Calculated properties

hafnium zirconium niobium sulfide Hf2ZrNbS8 in #156 | r²SCAN+D3(BJ) | V/N 21.6 A^3/atom
AsSbSeTe2, sheet | HSE06@PBE (remark: doubtful) | ionization potential (IP) 5.48 eV
W (tungsten) in #229, -0.5% uniaxial strain along [110] | r²SCAN | density 19.16 g/cm3 | mean NN distance 2.740 Å | shortest center-to-vertex distance in the W coordination polyhedron 2.740 Å | distance from tungsten to the furthest atom in its first coordination sphere 2.751 Å | average transverse strain 0.134 % [lab value: unstrained W (cubic, Im-3m): density = 19.35 g/cm³ (293 K)]
NbScCaBaO6 in #146, on the lattice of BaSrScNbO6 | r²SCAN | mean NN distance 2.131 Å | avg. NN distance at the Ca site (12 neighbors) 2.903 Å